{"compound": "ordered Hf0.5Zr0.5", "space_group": "P-6m2, hexagonal", "system": "+2% (0001) biaxial strain, out-of-plane dimension fixed", "method": "r2SCAN", "density of states within about 0.2 eV of the Fermi level [states/eV per atom]": 0.758, "mean Fermi velocity [10⁵ m/s]": 3.850, "energy relative to the unstrained cell [meV/atom]": 13.13, "mean in-plane stress, positive in tension [GPa]": 4.525}